iodine transfer from adsorbed SiIN(CH3)2 to the Si-terminated TiSi(210) surface (b < c < a setting) to form adsorbed SiN(CH3)2
functional: optB88-vdW//rev-vdW-DF2
remark: the same calculation in rev-vdW-DF2 missed its lab check; the top lies below the separated reactants or products
activation barrier from the adsorbed reactant: 0.00 eV

Al(C2H5)2Cp adsorbed on Al-terminated Al3Ti(110)
functional: detailed balance with unit sticking on r2SCAN+rVV10//rev-vdW-DF2
remark: the same calculation in rev-vdW-DF2 missed its lab check on binding energies
log10 of the desorption rate constant in s⁻¹ (200 °C): 7.2
log10 of the desorption rate constant in s⁻¹ (300 °C): 9.1
log10 of the desorption rate constant in s⁻¹ (400 °C): 10.5

vapor-phase ligand metathesis of VOCl3 with Zn(C2H5)2 giving VO(C2H5)Cl2 and Zn(C2H5)Cl
functional: transition-state theory with Eckart tunneling on PBE0-D3(BJ)//ωB97X-D3(BJ)
remark: not checked against measurements
log10 of the rate constant in cm³ molecule⁻¹ s⁻¹ (100 °C, high-pressure limit): -17.3
log10 of the rate constant in cm³ molecule⁻¹ s⁻¹ (200 °C, high-pressure limit): -16.9
log10 of the rate constant in cm³ molecule⁻¹ s⁻¹ (300 °C, high-pressure limit): -16.6
log10 of the rate constant in cm³ molecule⁻¹ s⁻¹ (400 °C, high-pressure limit): -16.4

product complex of the gas-phase reaction SiCl3(CH2CH2CH3) + Si(OH)(NH2)3 → Si(NH2)3(OSiCl2(CH2CH2CH3)) + HCl, singlet; second reactant: a molecular model of a silanol on nitride; surface modeled: silicon nitride
functional: ωB97X-D3(BJ)
entropy at 298 K and 1 bar relative to the separated reactants: -179.1 J/(mol K)
total Hirshfeld charge on the first reactant's atoms: -0.09 e

beta-Si3N4 [P63/m], C–Ti complex (CSi–TiSi), charge -2, C1 symmetry, local vibrational mode: the 2nd highest of 2 found about its light atoms, in a phonon gap
functional: DFT (r2SCAN)
remark: the ground state's spin is unsure; the defect has a further local mode, which wasn't calculated; further local modes may be missing; may lie within the host's longitudinal optical band
angle of the motion from the c axis (for the defect's C): 83 degrees

isolated Rh adatom at an In-alloyed B-type step edge on Rh(111) (In in alternate edge sites)
functional: transition-state theory on RPBE with PBEsol's prefactor
remark: the same calculation in r2SCAN+rVV10 missed its lab check on barriers; the adatom is metastable, as it's lower once it enters or rearranges the surface; the added element's arrangement is assumed
rate per path of hopping along the step's foot (25 °C): 62 s⁻¹
rate per path of hopping along the step's foot (100 °C): 8200 s⁻¹
rate per path of hopping along the step's foot (250 °C): 2.1e+06 s⁻¹
rate per path of hopping along the step's foot (400 °C): 4.7e+07 s⁻¹

unsaturated bond on a Si atom bonded to three O atoms, close to the interface of SiO2 on Si0.75Ge0.25(001) strained to match Si, 3.6 Å into the amorphous SiO2 from interface 2, total charge 0, reaction: Si-Cl + H2O → Si-OH + HCl
functional: RPBE
remark: one path at one site in one model; the reactants have a lower arrangement; not checked against measurements
energy of the initial state relative to the neutral passivated site alone and H2O in the gas: 0.57 eV

amorphous InGaZnO4, O atom (bonded to 3 In and 1 Ga; 2.89 Å from the defect) at interstitial H (charge -1; as a hydroxyl; nearest metals Zn at 2.5 Å, Ga at 2.6 Å, Ga at 2.6 Å, Zn at 2.7 Å and In at 3.0 Å)
functional: DFT (r2SCAN)
remark: such values missed their lab check; a learned potential made the glass; it may ionize in a larger cell; metals trap two of the electrons, and in HSE06 such forms are almost never as stable as charge +1; includes a lasting rearrangement of the glass
quadrupole coupling C_Q of ¹⁷O: -2.27 MHz
field-gradient asymmetry η: 0.57

the aqueous cleavage of the Ge-N bond of Ge(OH)3-NH2 (a cluster model of the oxidised surface of a nitride of Ge) by HF, 3 further explicit waters, etchant at 1 mol/L, associative path
functional: ωB97M-V/SMD//B3LYP-D4
remark: this method missed its lab check; a structure keeps a stray imaginary mode
gas-phase electronic part of the Gibbs energy barrier at 25 °C: 82.6 kJ/mol
continuum solvation part of the Gibbs energy barrier at 25 °C: -29.4 kJ/mol
zero-point part of the Gibbs energy barrier at 25 °C: -11.9 kJ/mol
thermal enthalpy part of the Gibbs energy barrier at 25 °C: 3.5 kJ/mol
entropic (-TΔS) part of the Gibbs energy barrier at 25 °C: -9.2 kJ/mol

SiClN(CH3)2 on Si-terminated NbSi2(10-12)
functional: RPBE//rev-vdW-DF2
remark: the same calculation in rev-vdW-DF2 missed its lab check
formation energy (against CH4(g), NH3(g), SiH4(g), HCl(g) and H2(g)): 0.98 eV

L12 ScIr3
functional: PBEsol + Boltzmann transport
remark: the same calculation in r2SCAN missed its lab check; the mean free path is too short for Boltzmann transport to be reliable
phonon-limited resistivity at 295 K: 18.4 μΩ cm
phonon-limited resistivity at 373 K: 23.2 μΩ cm
phonon-limited resistivity at 673 K: 40.3 μΩ cm

reaction TiCl4* → TiCl3* + Cl* on Si-terminated C54-TiSi2(111) precovered with 5.9 Cl per nm², 1.36 nm² cell
functional: harmonic transition-state theory on optB88-vdW//rev-vdW-DF2
remark: the same calculation in rev-vdW-DF2 missed its lab check on clean surfaces' barriers; the surface itself rearranges; may be too fast, as any rise to the separated fragments isn't counted
log10 of the reaction probability per collision from the gas (300 °C, if the layer doesn't block it): -3.6